Compound & Space group & Case & Functional & Remark & Highest phonon wavenumber at q = 0 (without LO–TO splitting) [cm-1] \\
\hline
epsilon-Ag3Sn & Pmmn & -0.75% uniaxial strain along [010] & hybrid DFT (HSE06) & without LO-TO splitting & 156 \\
stannite CZSiS & I-42m & - & DFT (PBEsol) & without LO-TO splitting & 496 \\